HSE06 predicts that a two-dimensional crystal of NbS<sub>8</sub>Zr<sub>3</sub> (#166) (1 layer) has a calculated band gap E<sub>g</sub> of 0.00 eV.